Simulation summary

According to r2SCAN+rVV10, the (10-14) ordered Sn0.5Ge0.5Te surface in R3m, #160 has an E_surf of 0.34 J/m². At the DFT (r2SCAN) level, PaC2 in I4/mmm shows an E_form of -0.38 eV per atom. According to a search for other structures (r2SCAN+rVV10, from learned potentials' guesses), half-Heusler MgCuSn has an energy of the lowest competing structure found in a search relative to this crystal of 53 meV/atom. According to Boltzmann equation in r2SCAN, BaNiO3 in Pnma (temperature: 300) has an average lattice thermal conductivity at 300 K from the Boltzmann transport equation with r2SCAN of 15.49 W/(m K), a minimum over directions of the r2SCAN lattice thermal conductivity (LTC) at 300 K of 2.97 W/(m K), a lattice thermal conductivity anisotropy κ_max/κ_min at 300 K (r2SCAN) of 13.6, a mean phonon Γ/ω (r2SCAN, 300 K) of 1.3 % and a wave-like tunneling fraction of the lattice thermal conductivity at 300 K from the Boltzmann transport equation with r2SCAN of 3.15 %.